Simulation summary

At the HSE06 level, a V_O center in ferroelectric orthorhombic hafnium dioxide (charge -1, spin 1/2, on the O site with 4 Hf at a mean 2.18 Å, about C1 symmetry, nucleus: Hf with 6 O at 2.10 to 2.22 Å, 3.31 Å from the atom with the most spin) (remark: hardly checked against measurements for such a metal; the electron may be partly the host's own; the orbital term is left out, and may be large; the isotropic part lacks core polarization) shows an isotropic ¹⁷⁷Hf hyperfine coupling a of -20.5 MHz and an axial ¹⁷⁷Hf hyperfine coupling b (A∥ = a + 2b) of 5.31 MHz.